With r2SCAN + harmonic transition-state theory, we obtain for V_O near the interface of m-HfO2 (001) over amorphous SiO2 (0.5 Å into the monoclinic HfO2 from interface 2, total charge +2, reaction: H in the O vacancy + H on a nearby anion → the vacancy + H2) (remark: one path at one site in one model; an end point may not be fully relaxed; more than one step, with one saddle converged; only H's modes are counted, with one too many at the saddle; no tunnelling; not checked against measurements) a hydrogen-to-deuterium isotope effect on the backward reaction rate at 125 °C of 0.9 and a hydrogen-to-deuterium isotope effect on the backward reaction rate at 400 °C of 1.0.